1. amorphous In-Ga oxide (In:Ga = 1:5), Ga atom (bonded to 4 O and 1 H; to 4 O without the defect; 1.77 Å from the defect) at an O vacancy with two H 4.2 and 7.2 Å away (charge +2; as one H on metal and a hydroxyl; the missing O was bonded to 3 Ga; the metals nearest to the vacant site are Ga at 1.9 Å, Ga at 2.2 Å, Ga at 2.3 Å, Ga at 3.0 Å and Ga at 3.0 Å): DFT (r2SCAN) (remark: such values missed their lab check; a learned potential made the glass) ⁷¹Ga QCC (C_Q) -8.8 MHz, asymmetry parameter η of the electric field gradient tensor 0.36